DFT results

formula & case & functional & Ir-C distance in the transition state (breaking bond) [Å] & magnitude of the transition state's imaginary frequency (rigid slab) [cm-1] & net Bader charge on the adsorbate in the transition state [e] & zero-point correction to the forward barrier [eV] \\
\hline
reaction Ir(MeCp)(chd)* → Ir(chd)* + (MeCp)* on Ir(211) precovered with 5.5 H per nm² & 1.82 nm² cell, chd: 1,3-cyclohexadiene & rev-vdW-DF2 & 2.56 & 130 & -0.22 & -0.08 \\